Calculated properties

We ran r2SCAN+U on NaO6Pb2Pu (R3) and found that its ΔHf is -1.87 eV/atom.
When Br4ORbU (C2/m) is calculated with r2SCAN+rVV10, the ΔHf is -2.08 eV/atom.
We ran r²SCAN on AuLa3Rh (Cmcm) and found that its ΔHf is -0.71 eV/atom.
When CaCoPt2Si2 (Cmmm) is calculated with r²SCAN, the ΔHf is -0.83 eV/atom.
We ran r²SCAN on AuSn6Ti10 (P-31m) and found that its ΔHf is -0.39 eV/atom.
When CdCl6Pu (C2/m) is calculated with r2SCAN+rVV10, the ΔHf is -1.83 eV/atom.
When MoP4Rb6 (P63mc) is calculated with r2SCAN+rVV10, the ΔHf is -0.52 eV/atom.
When Cl2DyGdS2 (Pmm2) is calculated with r2SCAN+rVV10, the ΔHf is -2.52 eV/atom.
When Bi2CeRb3S6 (C2/m) is calculated with r2SCAN+rVV10, the ΔHf is -1.34 eV/atom.
When Pt2ScZn2Zr (P-3m1) is calculated with r²SCAN, the ΔHf is -0.87 eV/atom.
We ran r²SCAN on MgNi4Sn3Sr2 (P-4m2) and found that its ΔHf is -0.34 eV/atom.
We ran r²SCAN on ordered Sr0.5Ca0.5AuAs (P-3m1) and found that its ΔHf is -1.03 eV/atom.
When MnS6Ta2 (C2/m) is calculated with r2SCAN+rVV10, the ΔHf is -1.03 eV/atom.
When AuO6P2 (C2/c) is calculated with r²SCAN, the ΔHf is -1.70 eV/atom.
When IrZn4 (Im-3m) is calculated with r²SCAN, the ΔHf is -0.15 eV/atom.
We ran r²SCAN on Ga5Ir3Sc2 (Cmc21) and found that its ΔHf is -0.72 eV/atom.